According to r²SCAN + transition-state theory with a kT/h prefactor, an O vacancy near the interface of amorphous HfO2 on amorphous In3GaZn2O8 (0.0 Å into the amorphous HfO2 from interface 2, total charge 0, reaction: the O vacancy + H2 → 2 H on its cations) (remark: one path at one site in one model; may include a change elsewhere in the stack; an end point may not be fully relaxed; not checked against measurements) has a log10 of the ZPE-corrected reverse rate constant in s⁻¹ at 125 °C of 5.2 and a log10 of the ZPE-corrected reverse rate constant in s⁻¹ at 400 °C of 8.6.